Simulation summary

Within r2SCAN+rVV10, polar orthorhombic (Pca21) Hf0.5Zr0.5O2 with Ti on 3.12% of the cation sites (stress-free, one quasi-random Zr16Hf15TiO64 cell) is found to have an average Bader charge of Ti of 2.36 e, an average Bader charge of Hf of 2.73 e, an average Bader charge of Zr of 2.69 e and an average Bader charge of O of -1.35 e.

Within r2SCAN+rVV10, Ti:Hf0.5Zr0.5O2 in the antipolar Pbca phase, 6.25 cation% Ti (-1% biaxial strain relative to the polar phase's (111) plane, lowest-energy orientation for this phase, one Hf15Zr15Ti2O64 SQS cell) is found to have an average Bader charge of Ti of 2.36 e, an average Bader charge of Hf of 2.73 e, an average Bader charge of Zr of 2.69 e and an average Bader charge of O of -1.34 e.

Ti:HfO2 in the antipolar Pbca phase, 6.25 cation% Ti (-2% biaxial strain relative to the polar phase's (001) plane, lowest-energy orientation for this phase, one Hf30Ti2O64 SQS cell) was studied in r2SCAN+rVV10, where its average Bader charge of Ti equals 2.36 e, its average Bader charge of Hf equals 2.73 e and its average Bader charge of O equals -1.35 e.

Within r2SCAN+rVV10, Ti:ZrO2 in the antipolar Pbca phase, 6.25 cation% Ti (-2% biaxial strain relative to the polar phase's (001) plane, lowest-energy orientation for this phase, one Zr30Ti2O64 SQS cell) is found to have an average Bader charge of Ti of 2.35 e, an average Bader charge of Zr of 2.69 e and an average Bader charge of O of -1.33 e.